crystal, space group, case, method, result
tetragonal BaMnAlIn₂, "P4/mmm, #123", -, r2SCAN, lowest zone-centre optic mode frequency (negative when imaginary) 69.05 1/cm
Cd2ZnS2Te, P3m1, +1.5% uniaxial strain along [1-100], PET-OMat-S (machine-learned potential), energy relative to the unstrained structure 0.780 meV per atom; stress along the uniaxial loading direction (positive for tension) 0.613 GPa
cubic Fr₂KAlCl₆, "Fm3̄m, #225", -, PBEsol, computed minimum direct band gap 4.569 eV
monoclinic CoTeCl, "C2/m, #12", -, DD-RSH-CAM, computed minimum direct band gap 2.184 eV
tetragonal Y₂Pd₅Si₂, "P4/mmm, #123", -, SevenNet-l3i5 (machine-learned potential), Hill shear modulus 38.60 GPa; modulus of elasticity (Hill average) 105.3 GPa; elastic stiffness c11 170.0 GPa; elastic stiffness c12 97.87 GPa; elastic stiffness c13 112.7 GPa; elastic stiffness c33 177.1 GPa
trigonal Ca₂MnS₃, "P3̄m1, #164", keeping the Ca₂MgS₃ lattice, r2SCAN, magnetic moment per atom 0.83 μB/atom
4H-germanium carbide, -, uniaxial [0001] strain of -4.5%, r2SCAN, cell volume per atom 11.5 Å3/atom
cubic Cd₃SbCl₃, "Pm3̄m, #221", -, SCAN, cell volume per atom 25.8 Å3/atom